Relaxed structures from a DFT study of interstitial Ga near the interface of amorphous Al2O3 on amorphous InGa3Zn2O8

They can include metastable forms and reference structures, such as a clean host or a free molecule. Learned potentials proposed many of the starting structures, and made any amorphous part.

A periodic cell (Al52Ga31In10O158Zn20, net moment 1 μB), relaxed in r2SCAN:
271
Lattice="11 0 0 0 11 0 0 0 25.3497" pbc="T T T"
Ga 8.372 3.898 0.223
O 7.879 9.376 0.217
O 0.295 9.904 0.284
In 2.522 3.9 0.43
Zn 7.594 0.348 0.713
Zn 3.615 0.66 0.693
O 5.615 7.178 0.713
Ga 9.596 9.085 0.923
Ga 5.544 5.221 0.971
Ga 3.442 7.337 1.016
O 8.953 5.463 1.125
O 5.79 3.186 1.21
O 3.687 5.463 1.155
In 10.983 6.189 1.228
O 1.519 7.721 1.19
O 8.994 2.806 1.589
O 2.993 2.284 1.665
Zn 10.937 2.87 1.693
O 3.294 10.068 1.711
O 0.367 0.987 1.778
Zn 1.439 9.689 1.918
O 6.272 0.356 2.146
O 8.995 10.556 2.117
O 0.788 4.478 2.304
O 9.866 7.786 2.317
Ga 6.007 2.086 2.632
Zn 8.298 6.368 2.747
O 5.997 5.488 2.808
O 3.933 7.792 2.793
O 7.265 7.972 3.08
Ga 10.281 0.374 3.171
Zn 8.707 3.592 3.289
Ga 5.627 7.268 3.344
Ga 2.787 2.017 3.448
Ga 3.844 9.842 3.442
In 7.289 9.998 3.413
O 0.364 9.818 3.606
O 4.613 2.526 3.876
Zn 4.749 4.564 3.917
O 0.964 6.744 3.875
O 7.252 2.429 3.95
Ga 10.692 8.06 3.964
O 2.846 0.339 4.091
Ga 1.248 4.84 4.06
O 9.934 1.863 4.267
O 8.725 5.196 4.278
O 5.438 9.761 4.338
Zn 2.805 7.154 4.383
O 1.703 2.964 4.548
O 3.085 5.217 4.708
O 8.628 10.667 4.907
O 3.009 8.933 5.05
Zn 1.626 10.329 5.123
O 5.204 7.202 5.175
Ga 8.23 1.488 5.25
Ga 5.405 2.413 5.602
O 5.852 4.233 5.626
O 9.972 7.956 5.634
Zn 10.676 2.897 5.778
O 0.451 4.715 5.787
Ga 4.763 8.9 5.962
In 7.793 4.917 6.15
O 6.593 1.14 6.172
Zn 4.797 5.85 6.422
O 8.7 2.84 6.545
In 2.357 3.923 6.539
Zn 10.65 6.286 6.619
In 8.945 9.477 6.636
O 0.489 10.334 6.627
O 3.941 2.495 6.747
O 4.546 10.524 6.95
O 6.893 9.063 7.024
O 0.842 2.481 7.375
O 1.231 7.073 7.433
O 9.105 5.646 7.538
Ga 6.329 10.807 7.554
Zn 1.438 0.639 7.675
O 4.207 8.07 7.713
Ga 0.772 8.783 7.669
O 3.546 5.175 7.769
O 6.271 5.831 7.761
O 8.445 0.126 8.08
Ga 4.301 1.964 8.463
In 7.895 2.282 8.524
O 10.051 8.946 8.476
Ga 3.811 9.813 8.546
Zn 2.768 6.835 8.718
In 6.145 7.801 8.719
O 3.04 0.724 8.842
O 6.013 1.337 8.757
O 1.995 9.475 8.813
Ga 5.126 4.927 9.012
Ga 0.135 2.734 9.097
Zn 8.499 5.293 9.322
O 5.557 9.819 9.401
O 0.063 0.842 9.556
O 9.441 3.269 9.575
O 4.243 3.332 9.707
Ga 9.457 10.835 9.692
O 1.368 3.906 9.758
O 6.79 4.143 9.797
O 7.84 7.306 9.821
O 4.667 6.545 9.919
Ga 9.589 7.905 9.927
Zn 1.745 10.927 10.246
Zn 6.244 0.25 10.539
O 1.805 6.993 10.515
O 8.148 0.961 10.58
O 9.92 6.242 10.646
Ga 2.764 3.229 10.809
O 9.818 9.471 11.017
O 2.945 9.748 11.218
In 0.739 5.346 11.263
O 2.24 1.561 11.413
Ga 6.253 4.469 11.642
In 9.163 2.462 11.695
Ga 4.906 6.515 11.784
Ga 2.238 8.2 11.823
Zn 8.157 6.62 11.854
O 5.247 0.943 12.038
O 10.888 3.487 12.134
O 2.869 4.472 12.114
O 8.08 4.521 12.223
O 6.365 7.597 12.153
Zn 3.577 0.11 12.409
Ga 1.018 1.433 12.815
O 10.246 0.907 12.865
O 3.634 7.432 12.853
Ga 10.032 9.258 12.899
O 0.737 8.364 13.048
O 8.702 7.962 13.198
O 0.477 5.669 13.349
Ga 6.213 1.604 13.417
O 5.9 3.503 13.35
O 1.969 10.984 13.514
Zn 3.98 4.153 13.595
Ga 6.925 8.522 13.622
O 8.023 2.115 13.667
Al 0.172 4.033 13.879
Al 7.912 3.999 13.934
O 6.715 10.323 13.892
O 1.324 2.692 14.056
Al 0.716 7.08 14.302
O 9.562 3.95 14.645
O 9.804 10.037 14.575
Ga 9.509 0.908 14.701
Al 3.817 7.494 14.674
O 7.529 5.567 14.77
O 4.295 5.699 14.905
O 5.86 7.662 15.028
O 3.463 9.267 15.071
O 5.575 1.427 15.19
O 2.186 6.799 15.181
Al 2.098 10.448 15.155
O 3.326 3.455 15.475
O 10.429 7.282 15.46
Al 6.545 10.953 15.51
Al 5.921 5.834 15.598
Al 8.829 6.516 15.718
Al 1.554 2.502 15.823
O 0.877 4.295 15.837
Al 2.586 5.142 15.82
O 8.158 0.414 16.034
O 2.4 0.949 16.043
O 10.612 1.893 15.98
O 8.321 8.226 16.103
Al 10.05 8.988 16.055
O 0.805 9.631 16.075
Al 4.815 2.751 16.173
Al 9.903 3.576 16.426
O 5.909 4.143 16.397
O 5.803 9.794 16.553
Al 4.146 9.307 16.723
Al 6.66 8.213 16.763
O 9.075 5.203 16.922
O 8.188 2.905 17.007
O 4.2 7.608 17.044
O 6.765 6.377 17.163
Al 7.398 4.463 17.355
Al 8.097 1.266 17.58
O 2.691 5.307 17.572
O 3.034 10.195 17.64
O 4.424 2.005 17.682
O 1.683 2.587 17.761
Al 1.296 9.629 17.794
Al 2.82 1.032 17.912
O 10.309 9.134 18.098
O 10.46 3.493 18.211
Al 3.001 6.964 18.156
O 1.541 7.957 18.243
O 6.64 0.625 18.335
Al 1.33 4.349 18.352
O 9.501 0.848 18.549
Al 0.07 1.816 18.52
O 6.973 8.539 18.486
O 1.047 0.227 18.571
O 0.255 5.744 18.583
Al 9.593 5.079 18.957
Al 7.377 6.841 18.957
Al 10.889 7.443 18.958
O 7.625 4.813 19.08
O 9.127 6.884 19.082
Al 5.252 1.574 19.225
Al 6.491 10.06 19.412
Al 9.583 10.256 19.361
O 3.523 0.942 19.665
O 4.836 9.353 19.655
O 3.581 6.79 19.789
O 6.097 2.918 20.134
O 2.01 4.256 20.073
O 6.077 6.449 20.101
O 0.612 1.911 20.237
O 8.086 10.103 20.234
Al 1.116 0.166 20.479
Al 6.254 4.707 20.541
O 5.828 0.469 20.628
O 2.223 9.75 20.581
O 9.902 4.716 20.677
O 0.31 7.505 20.68
Al 5.023 7.837 20.651
Al 3.903 10.478 20.682
Al 3.058 5.501 20.843
O 10.577 10.323 20.774
Al 1.425 3.039 21.252
O 4.485 4.596 21.388
Al 6.687 1.815 21.498
Al 1.845 8.164 21.544
Al 0.157 5.838 21.552
O 6.376 8.608 21.595
O 1.914 6.257 21.943
O 3.705 8.212 21.891
Al 7.73 9.591 21.903
O 8.368 2.352 21.964
O 7.298 4.886 22.036
Al 8.982 4.219 22.145
O 1.129 0.419 22.272
O 2.8 2.454 22.257
O 0.522 3.986 22.397
O 4.027 10.936 22.485
Al 10.746 10.192 22.601
Al 4.239 3.4 22.673
O 9.216 9.066 22.721
O 5.73 2.469 22.847
O 9.88 6.04 22.772
O 7.215 0.12 22.85
O 0.937 8.844 23.041
Al 2.597 0.831 23.058
O 5.098 6.391 23.398
Al 8.563 1.388 23.469
Al 6.67 5.768 23.453
Al 4.306 7.909 23.497
Al 5.484 10.809 23.535
Al 9.337 7.48 23.553
O 10.055 0.488 23.876
O 9.34 3.752 23.934
O 7.668 7.118 24.044
Al 0.105 3.964 24.075
O 5.48 9.144 24.143
O 4.117 3.5 24.428
O 2.977 8.014 24.644
O 2.172 0.554 24.707
Al 5.769 2.605 24.777
O 6.701 4.576 24.827
Al 1.153 8.399 24.789
O 5.173 0.877 24.895
O 7.595 1.928 24.862
O 0.982 5.173 24.986
O 10.36 7.712 24.984
O 0.577 2.597 25.09
Al 6.667 8.198 25.079
Al 0.468 0.755 25.252

A periodic cell (Al52Ga31In10O158Zn20, charge +1), relaxed in r2SCAN:
271
Lattice="11 0 0 0 11 0 0 0 25.3497" pbc="T T T"
Ga 8.365 3.885 0.227
O 7.865 9.372 0.235
O 0.283 9.905 0.295
In 2.524 3.901 0.421
Zn 7.56 0.334 0.706
Zn 3.608 0.665 0.686
O 5.628 7.183 0.756
Ga 9.586 9.086 0.929
Ga 5.545 5.224 0.971
Ga 3.426 7.332 1.022
O 8.94 5.45 1.148
O 5.788 3.185 1.216
O 3.685 5.461 1.167
In 10.966 6.188 1.223
O 1.506 7.719 1.203
O 8.986 2.8 1.607
O 2.983 2.29 1.668
Zn 10.932 2.879 1.686
O 3.278 10.089 1.727
O 0.359 0.995 1.787
Zn 1.428 9.69 1.92
O 8.979 10.553 2.135
O 6.262 0.355 2.163
O 0.761 4.487 2.324
O 9.856 7.783 2.327
Ga 6.003 2.087 2.634
O 5.992 5.484 2.819
Zn 8.289 6.373 2.753
O 3.918 7.802 2.798
O 7.264 7.967 3.138
Ga 10.268 0.384 3.166
Zn 8.681 3.612 3.281
Ga 5.614 7.269 3.332
Ga 2.774 2.016 3.445
In 7.277 9.997 3.425
Ga 3.832 9.857 3.451
O 0.347 9.824 3.61
O 4.603 2.529 3.875
Zn 4.732 4.562 3.905
O 0.952 6.746 3.914
O 7.238 2.435 3.969
Ga 10.682 8.065 3.967
O 2.837 0.35 4.117
Ga 1.234 4.844 4.07
O 9.923 1.853 4.299
O 8.721 5.196 4.295
Zn 2.8 7.156 4.38
O 5.42 9.774 4.355
O 1.695 2.963 4.557
O 3.078 5.212 4.716
O 8.603 10.67 4.93
O 2.98 8.939 5.058
Zn 1.597 10.338 5.119
O 5.172 7.213 5.173
Ga 8.223 1.494 5.263
Ga 5.411 2.415 5.587
O 5.85 4.236 5.628
O 9.974 7.965 5.646
Zn 10.68 2.888 5.784
O 0.45 4.703 5.809
Ga 4.717 8.903 5.96
O 6.588 1.145 6.184
In 7.779 4.929 6.153
Zn 4.783 5.848 6.406
In 2.361 3.906 6.53
O 8.675 2.845 6.578
Zn 10.648 6.287 6.612
In 8.962 9.494 6.644
O 0.459 10.335 6.626
O 3.956 2.496 6.747
O 4.542 10.521 6.962
O 6.925 9.075 7.057
O 0.85 2.457 7.377
O 1.225 7.073 7.442
O 9.1 5.648 7.532
Ga 6.323 10.805 7.547
Zn 1.446 0.609 7.69
O 6.265 5.838 7.745
O 4.197 8.078 7.727
Ga 0.764 8.78 7.662
O 3.544 5.166 7.76
O 8.479 0.149 8.087
Ga 4.317 1.967 8.459
In 7.903 2.28 8.548
O 10.049 8.946 8.48
Ga 3.811 9.817 8.567
Zn 2.769 6.823 8.71
In 6.146 7.803 8.713
O 6.029 1.336 8.753
O 1.977 9.529 8.781
O 3.057 0.738 8.853
Ga 5.132 4.925 8.994
Ga 0.159 2.729 9.1
Zn 8.523 5.294 9.322
O 5.563 9.821 9.409
O 0.075 0.847 9.571
O 9.464 3.259 9.564
O 4.265 3.335 9.702
O 1.387 3.907 9.75
O 6.825 4.107 9.736
Ga 9.471 10.844 9.694
O 7.834 7.302 9.819
O 4.674 6.534 9.905
Ga 9.578 7.91 9.929
Zn 1.761 10.947 10.259
Zn 6.25 0.249 10.539
O 1.809 6.999 10.499
O 8.157 0.978 10.574
O 9.926 6.243 10.628
Ga 2.783 3.237 10.808
O 9.806 9.482 11.006
O 2.961 9.742 11.19
In 0.749 5.351 11.257
O 2.258 1.571 11.414
Ga 6.263 4.444 11.606
In 9.185 2.461 11.703
Ga 4.893 6.496 11.77
Ga 2.243 8.201 11.816
Zn 8.153 6.605 11.856
O 5.254 0.942 12.027
O 10.903 3.495 12.121
O 2.905 4.495 12.095
O 8.086 4.498 12.191
O 6.363 7.548 12.167
Zn 3.594 0.091 12.409
O 10.262 0.903 12.848
Ga 1.036 1.426 12.817
O 3.637 7.428 12.838
Ga 10.034 9.263 12.893
O 0.736 8.366 13.026
O 8.701 7.972 13.166
O 5.907 3.501 13.324
O 0.481 5.673 13.333
Ga 6.217 1.601 13.412
O 1.983 10.971 13.5
O 8.029 2.108 13.643
Zn 3.979 4.139 13.602
Ga 6.924 8.512 13.618
Al 0.183 4.039 13.881
Al 7.914 3.999 13.918
O 6.71 10.318 13.877
O 1.341 2.695 14.041
Al 0.717 7.084 14.292
O 9.562 3.943 14.625
O 9.806 10.039 14.563
Ga 9.511 0.907 14.696
O 7.534 5.573 14.742
Al 3.822 7.492 14.668
O 4.301 5.698 14.889
O 5.859 7.662 15.02
O 3.47 9.266 15.059
O 5.577 1.425 15.178
O 2.189 6.799 15.165
Al 2.105 10.445 15.152
O 10.424 7.284 15.442
O 3.333 3.457 15.467
Al 6.544 10.947 15.499
Al 5.927 5.832 15.584
Al 8.826 6.516 15.714
Al 1.556 2.502 15.814
O 0.878 4.297 15.806
Al 2.585 5.145 15.814
O 8.157 0.414 16.021
O 2.402 0.951 16.03
O 10.615 1.894 15.957
O 8.319 8.229 16.085
Al 10.05 8.988 16.051
O 0.806 9.629 16.063
Al 4.82 2.749 16.168
Al 9.897 3.572 16.416
O 5.918 4.14 16.377
O 5.804 9.792 16.545
Al 4.147 9.303 16.716
Al 6.661 8.212 16.757
O 9.075 5.197 16.906
O 8.189 2.9 16.996
O 4.198 7.603 17.032
O 6.773 6.375 17.146
Al 7.4 4.459 17.349
Al 8.097 1.261 17.573
O 2.686 5.305 17.564
O 3.033 10.194 17.627
O 4.426 2.006 17.675
O 1.681 2.587 17.75
Al 1.294 9.628 17.786
Al 2.821 1.031 17.907
O 10.307 9.133 18.086
O 10.459 3.489 18.201
Al 3 6.962 18.152
O 1.54 7.956 18.236
O 6.639 0.624 18.33
Al 1.335 4.346 18.359
O 9.502 0.842 18.54
Al 0.069 1.813 18.521
O 6.973 8.537 18.478
O 1.05 0.226 18.566
O 0.257 5.737 18.585
Al 9.594 5.074 18.956
Al 7.378 6.838 18.951
Al 10.891 7.44 18.953
O 7.626 4.812 19.072
O 9.129 6.88 19.069
Al 5.251 1.576 19.223
Al 6.49 10.061 19.403
Al 9.579 10.25 19.356
O 3.525 0.942 19.658
O 4.839 9.352 19.658
O 3.58 6.787 19.785
O 6.092 2.922 20.135
O 2.015 4.25 20.075
O 6.078 6.449 20.097
O 0.614 1.908 20.234
O 8.082 10.094 20.233
Al 1.115 0.161 20.477
Al 6.252 4.709 20.542
O 5.829 0.47 20.627
O 2.227 9.749 20.585
O 9.897 4.715 20.678
O 0.307 7.507 20.676
Al 5.022 7.836 20.652
Al 3.906 10.482 20.68
Al 3.056 5.502 20.845
O 10.575 10.318 20.769
Al 1.423 3.037 21.255
O 4.486 4.606 21.401
Al 6.683 1.819 21.498
Al 0.151 5.84 21.55
Al 1.843 8.161 21.544
O 6.369 8.597 21.612
O 1.907 6.253 21.943
O 3.702 8.195 21.895
Al 7.724 9.584 21.903
O 8.364 2.35 21.972
O 7.295 4.887 22.039
Al 8.979 4.217 22.148
O 1.122 0.416 22.271
O 2.798 2.451 22.259
O 0.515 3.979 22.399
O 4.025 10.933 22.488
Al 10.742 10.189 22.597
Al 4.236 3.398 22.674
O 9.212 9.065 22.723
O 9.881 6.04 22.775
O 7.212 0.112 22.858
O 5.728 2.466 22.851
O 0.931 8.842 23.045
Al 2.591 0.826 23.056
O 5.095 6.39 23.449
Al 8.554 1.376 23.471
Al 6.668 5.765 23.459
Al 4.298 7.907 23.504
Al 5.48 10.803 23.538
Al 9.333 7.479 23.553
O 10.052 0.485 23.881
O 9.335 3.761 23.944
Al 0.1 3.965 24.075
O 7.668 7.114 24.054
O 5.469 9.141 24.158
O 4.116 3.494 24.432
O 2.164 0.552 24.708
O 2.969 8.014 24.657
Al 5.769 2.604 24.778
O 6.698 4.572 24.834
Al 1.144 8.399 24.793
O 5.181 0.871 24.906
O 7.596 1.927 24.87
O 0.979 5.17 24.995
O 10.35 7.712 24.992
O 0.571 2.599 25.097
Al 6.658 8.19 25.083
Al 0.458 0.756 25.25

A periodic cell (Al52Ga31In10O158Zn20, charge +1), relaxed in r2SCAN:
271
Lattice="11 0 0 0 11 0 0 0 25.3497" pbc="T T T"
O 7.855 9.375 0.235
Ga 8.332 3.896 0.276
O 0.285 9.92 0.3
In 2.525 3.909 0.424
Zn 7.489 0.313 0.628
Zn 3.62 0.668 0.691
O 5.622 7.195 0.755
Ga 9.583 9.104 0.93
Ga 5.54 5.24 0.965
Ga 3.427 7.347 1.022
O 8.943 5.47 1.124
O 5.809 3.201 1.213
O 3.682 5.473 1.163
In 10.972 6.206 1.222
O 1.506 7.733 1.204
O 9.007 2.82 1.626
O 3 2.297 1.67
Zn 10.949 2.895 1.704
O 3.28 10.093 1.732
O 0.371 1.011 1.8
Zn 1.431 9.692 1.927
O 8.986 10.56 2.131
O 6.263 0.364 2.152
O 0.775 4.509 2.321
O 9.857 7.79 2.325
Ga 6.011 2.095 2.631
O 5.995 5.495 2.813
Zn 8.291 6.374 2.751
O 3.921 7.807 2.799
O 7.27 7.973 3.129
Ga 10.268 0.39 3.167
Zn 8.701 3.597 3.318
Ga 5.62 7.28 3.331
Ga 2.782 2.024 3.446
In 7.287 10.007 3.405
Ga 3.84 9.866 3.455
O 0.35 9.832 3.615
O 4.611 2.539 3.873
Zn 4.74 4.573 3.907
O 0.956 6.758 3.918
O 7.239 2.431 3.974
Ga 10.681 8.074 3.968
O 2.845 0.359 4.121
Ga 1.242 4.857 4.072
O 9.922 1.861 4.304
O 8.72 5.203 4.296
O 5.433 9.78 4.348
Zn 2.804 7.168 4.382
O 1.701 2.975 4.551
O 3.084 5.225 4.718
O 8.603 10.673 4.929
O 2.994 8.948 5.06
Zn 1.607 10.342 5.122
O 5.187 7.219 5.173
Ga 8.221 1.492 5.274
Ga 5.414 2.421 5.587
O 5.851 4.242 5.628
O 9.969 7.967 5.644
Zn 10.673 2.9 5.794
O 0.451 4.711 5.806
Ga 4.739 8.911 5.959
O 6.587 1.153 6.195
In 7.774 4.94 6.157
Zn 4.778 5.859 6.408
In 2.362 3.912 6.531
O 8.674 2.85 6.581
Zn 10.647 6.292 6.612
In 8.951 9.49 6.641
O 0.464 10.338 6.625
O 3.957 2.502 6.746
O 4.545 10.527 6.961
O 6.913 9.075 7.052
O 0.848 2.466 7.378
O 1.222 7.078 7.444
O 9.099 5.654 7.533
Ga 6.324 10.809 7.558
Zn 1.439 0.617 7.691
O 6.261 5.841 7.747
O 4.199 8.081 7.725
Ga 0.762 8.786 7.665
O 3.541 5.173 7.761
O 8.466 0.148 8.086
Ga 4.312 1.97 8.458
O 10.043 8.951 8.478
In 7.896 2.287 8.553
Ga 3.809 9.82 8.561
Zn 2.766 6.83 8.714
In 6.141 7.805 8.718
O 3.051 0.739 8.848
O 6.024 1.342 8.761
O 1.978 9.524 8.788
Ga 5.128 4.927 8.997
Ga 0.156 2.733 9.103
Zn 8.521 5.298 9.325
O 5.563 9.828 9.406
O 0.072 0.848 9.563
O 9.461 3.263 9.565
O 4.258 3.338 9.702
O 6.822 4.11 9.736
Ga 9.467 10.846 9.692
O 1.384 3.91 9.753
O 7.831 7.307 9.82
O 4.67 6.537 9.908
Ga 9.575 7.915 9.931
Zn 1.762 10.948 10.259
Zn 6.244 0.255 10.544
O 1.807 7.001 10.504
O 8.155 0.982 10.572
O 9.922 6.247 10.628
Ga 2.779 3.237 10.812
O 9.803 9.486 11.005
O 2.959 9.744 11.197
In 0.744 5.354 11.259
O 2.252 1.57 11.414
Ga 6.259 4.446 11.61
In 9.183 2.461 11.707
Ga 4.888 6.499 11.775
Ga 2.24 8.203 11.821
Zn 8.149 6.608 11.86
O 5.25 0.945 12.033
O 10.898 3.498 12.122
O 2.905 4.495 12.099
O 8.082 4.5 12.193
O 6.359 7.552 12.17
Zn 3.593 0.089 12.417
O 10.26 0.9 12.848
Ga 1.034 1.423 12.822
O 3.633 7.43 12.844
Ga 10.03 9.269 12.895
O 0.731 8.368 13.027
O 8.696 7.978 13.166
O 5.907 3.502 13.329
O 0.476 5.676 13.333
Ga 6.213 1.599 13.421
O 1.981 10.971 13.508
O 8.027 2.107 13.646
Zn 3.977 4.138 13.608
Ga 6.919 8.515 13.624
Al 0.18 4.041 13.883
Al 7.907 3.999 13.92
O 6.702 10.32 13.885
O 1.338 2.697 14.041
Al 0.711 7.087 14.293
O 9.557 3.946 14.625
O 9.8 10.041 14.566
Ga 9.505 0.908 14.7
O 7.529 5.573 14.744
Al 3.818 7.495 14.678
O 4.295 5.699 14.893
O 5.855 7.662 15.024
O 3.467 9.269 15.066
O 5.571 1.425 15.185
O 2.182 6.802 15.168
Al 2.103 10.447 15.16
O 10.418 7.287 15.443
O 3.328 3.457 15.471
Al 6.538 10.947 15.51
Al 5.921 5.83 15.587
Al 8.821 6.517 15.716
Al 1.553 2.506 15.815
O 0.874 4.3 15.802
Al 2.581 5.147 15.815
O 8.152 0.413 16.025
O 2.399 0.956 16.034
O 10.611 1.897 15.956
O 8.313 8.23 16.088
Al 10.044 8.99 16.055
O 0.8 9.631 16.068
Al 4.813 2.748 16.177
Al 9.891 3.572 16.415
O 5.912 4.139 16.378
O 5.799 9.788 16.553
Al 4.141 9.304 16.727
Al 6.657 8.208 16.762
O 9.07 5.198 16.908
O 8.185 2.901 16.99
O 4.184 7.601 17.031
O 6.768 6.37 17.149
Al 7.394 4.457 17.35
Al 8.088 1.264 17.577
O 2.679 5.307 17.565
O 3.024 10.2 17.629
O 4.421 2.013 17.688
O 1.673 2.593 17.75
Al 1.285 9.633 17.791
Al 2.813 1.038 17.913
O 10.298 9.138 18.094
O 10.454 3.495 18.201
Al 2.989 6.964 18.155
O 6.632 0.625 18.329
O 1.532 7.964 18.25
Al 1.328 4.351 18.36
O 9.495 0.849 18.541
Al 0.062 1.818 18.521
O 6.963 8.528 18.483
O 1.04 0.231 18.567
O 0.252 5.748 18.576
Al 9.59 5.082 18.939
Al 7.365 6.83 18.96
Al 10.879 7.446 18.961
O 7.625 4.798 19.074
O 9.117 6.882 19.067
Al 5.248 1.582 19.239
Al 6.473 10.054 19.399
Al 9.567 10.259 19.362
O 4.819 9.334 19.644
O 3.496 0.953 19.663
O 3.568 6.784 19.787
O 2.006 4.257 20.077
O 6.061 6.422 20.093
O 0.604 1.915 20.234
O 6.106 2.885 20.181
O 8.066 10.109 20.231
Al 1.112 0.167 20.476
Al 6.248 4.678 20.547
O 5.777 0.439 20.606
Al 5.016 7.826 20.644
O 2.222 9.755 20.591
O 9.903 4.746 20.666
O 0.286 7.508 20.692
Al 3.911 10.49 20.672
O 10.567 10.328 20.773
Al 3.05 5.504 20.852
Al 1.424 3.036 21.251
O 4.479 4.603 21.403
Al 1.834 8.173 21.547
Al 6.705 1.716 21.567
Al 0.147 5.844 21.558
O 6.376 8.574 21.592
O 3.695 8.189 21.893
Al 7.694 9.616 21.91
O 8.383 2.385 21.952
O 7.297 4.904 22.041
O 1.897 6.255 21.951
Al 8.974 4.24 22.106
O 1.108 0.433 22.273
O 2.792 2.459 22.267
O 0.501 3.972 22.394
O 4.004 10.934 22.491
Al 10.722 10.218 22.603
Al 4.24 3.394 22.675
O 9.194 9.092 22.739
O 7.116 0.137 22.784
O 9.869 5.995 22.818
O 5.731 2.474 22.866
O 0.916 8.86 23.046
Al 2.581 0.831 23.055
Al 6.662 5.782 23.451
O 5.083 6.389 23.461
Al 9.329 7.489 23.55
Al 4.289 7.91 23.501
Al 5.465 10.804 23.527
Al 8.772 1.731 23.567
O 10.085 0.566 23.915
O 9.345 3.611 23.937
O 7.663 7.126 24.045
Al 0.117 3.975 24.075
O 5.461 9.142 24.151
O 4.117 3.496 24.437
O 2.175 0.561 24.713
O 2.961 8.026 24.655
Al 5.767 2.604 24.772
O 6.711 4.596 24.832
Al 1.139 8.418 24.792
O 5.202 0.862 24.921
O 7.593 1.963 24.884
O 0.973 5.192 24.989
O 10.347 7.728 24.988
O 0.606 2.625 25.113
Al 6.65 8.195 25.075
Al 0.478 0.771 25.269
